Computed values

Within ωB97M-V//ωB97X-D3(BJ), gaseous NbO2 (name: niobium dioxide) (remark: spin-contaminated) is found to have an adiabatic electron affinity of 1.76 eV.
gaseous BCl2(NiPr2) (name: dichloro(diisopropylamino)borane) was studied in ωB97M-V//ωB97X-D3(BJ) (remark: not checked against measurements; the ion is at best metastable; a dipole-bound anion wouldn't show in this basis), where its adiabatic electron affinity equals -0.64 eV.
Within ωB97M-V//ωB97X-D3(BJ), gaseous NbCl3(OtBu) (name: (tert-butoxo)trichloroniobium) (remark: not checked against measurements) is found to have an adiabatic electron affinity of 1.90 eV.
Within PBE0-D3(BJ)//ωB97X-D3(BJ), gaseous Hf(NMe2)3(NSi2H6) (name: tris(dimethylamido)(disilylamido)hafnium) (remark: not checked against measurements; the ion is at best metastable) is found to have an adiabatic electron affinity of -0.25 eV and an anion VDE of 0.95 eV.
Within r2SCAN-D4//ωB97X-D3(BJ), gaseous VCpF (name: (cyclopentadienyl)fluorovanadium) (remark: not checked against measurements; a ground state's spin is unsure; the ion is at best metastable; a dipole-bound anion wouldn't show in this basis) is found to have an adiabatic electron affinity of 0.06 eV.